| Compound | Space group | System | Functional | Calculated band gap [eV] |
|---|---|---|---|---|
| CdAuF5 | P-1 | -2.25% biaxial strain in the (001) plane | GW (G0W0 from HSE06) | 6.70 |
| Nb2MoRu4Ag | P4/mmm | -2% biaxial strain in the (001) plane | rMS-RPBEl | 0.00 |
| CdGeIn2O5 | P3m1 | - | TASK | 0.91 |
| Pd8Zn2Sb | No. 12 | - | r²SCAN | 0.00 |
| Hf2Mn3Ni | No. 166 | - | GAM | 0.00 |
| YScH2ClI3 | No. 156 | - | HSE06+D3 | 3.03 |
| Al2PAs | No. 1 | - | mBJ | 2.10 |
| CoVAl | I4mm | - | revTPSS | 0.00 |
| Ga5Al3TeSe7 | No. 156 | ε_biax = -2.25% in the (0001) plane, all other strains zero | LC-ωPBE | 5.07 |
| monoclinic benzene (C6H6) | No. 14 | -1.5% (001) biaxial strain | DD-PBE0 | 7.02 |
| CaEuFe4Si4 | Cmmm | -3% biaxial strain in the (010) plane, other dimensions held | PBEsol+SOC | 0.00 |
| C20H14N2 | No. 2 | under 3 GPa | r²SCAN+D3(BJ) | 1.99 |
| SrPbMo2O8 | No. 82 | uniaxial ε_[001] = +1.6%, ε⊥ = 0 | HSE | 4.47 |
| FrAg2CuTe2 | C2/m | - | HSE | 2.86 |
| In2GaSe2S | P3m1 | - | HSE06+D3 | 1.47 |
| HfV3O6 | No. 148 | ε_biax = -2.4% in the (0001) plane, all other strains zero | r²SCAN | 1.34 |